Computed values

Formula; Symmetry; System; Method; Density of states within about 0.4 eV of the Fermi energy [states/eV per atom]
Ta2Mo; P-3m1; neutral C interstitial, 36-atom cell; r²SCAN; 0.834